First-principles data

1. a free-standing (101) film of 8 cation layers cut from polar orthorhombic (Pca21) HfO2, polar axis c, with 1 × (O added as a peroxide) on each face per 36 Å² cell: r²SCAN+rVV10 (remark: not checked against measurements; it may have no barrier to the lower form; only metastable) CN_eff (cation layer 1 from the polarization's positive face) 5.6, CN_eff (cation layer 2 from the polarization's positive face) 6.5, CN_eff (cation layer 3 from the polarization's positive face) 6.7, CN_eff (cation layer 4 from the polarization's positive face) 6.6, CN_eff (cation layer 5 from the polarization's positive face) 6.3, CN_eff (cation layer 6 from the polarization's positive face) 6.7
2. vacuum-separated Hf0.5Zr0.5O2 (110) slab containing 3 cation planes and constructed from the nonpolar orthorhombic structure (space group Pbcn), indexing cell: 5.0 × 5.7 × 5.2 Å, cation order: alternating Hf/Zr planes, adsorbates: none: r²SCAN+rVV10 (remark: not checked against measurements) effective co-ordination number of cation layer 1, counting inwards from each face and averaging the two 5.3, effective co-ordination number of cation layer 2, counting inwards from each face and averaging the two 5.9